First-principles data

When a Si dangling bond (backed by two Ge and one O) with added Br near the interface of HfO2/SiO2 on Si0.75Ge0.25(001) strained to Si (interface 4: lower (001) face of Si0.75Ge0.25 abutting SiO2, 0.4 Å into Si0.75Ge0.25) is calculated with HISS (remark: one site in one model; the site was built around H, so may be tight; a lower structure may be missing; not checked against measurements), the detachment energy of bromine as a free atom, with the charge state staying at 0 is 3.74 eV, the energy gain upon attaching an isolated bromine atom with the electron chemical potential at the VBM of Si0.75Ge0.25 is 3.67 eV, the energy released on binding a free Br atom with the Fermi level in the middle of the Si0.75Ge0.25 band gap is 3.74 eV and the binding energy relative to an isolated Br atom with the Fermi level at the conduction band minimum of Si0.75Ge0.25 (positive = bound) is 3.60 eV.
When a Si dangling bond (backed by three O) with added Br near the interface of SiO2 on Si(001) (3.1 Å into the amorphous SiO2 from interface 1) is calculated with HISS (remark: one site in one model; the site was built around H, so may be tight; a lower structure may be missing; not checked against measurements), the detachment energy of bromine as a free atom, with the charge state staying at 0 is 4.29 eV, the binding energy Eb with respect to a free Br atom (EF at the Si VBM, Eb > 0 if bound) is 3.87 eV, the dissociation energy to release a free Br atom with the Fermi level at midgap of Si (positive if bound) is 4.29 eV and the binding energy referenced to a single Br atom in vacuum (n-type limit with EF at the Si CBM, positive for exothermic binding) is 4.29 eV.